DFT results

r²SCAN+rVV10 predicts that trigonal Sr<sub>2</sub>TeCl<sub>2</sub> (space group P-3m1) has a volume of 31.6 Å3/atom.
PBE predicts that orthorhombic NbPt (space group Cmcm) has a volume of 16.9 Å3/atom.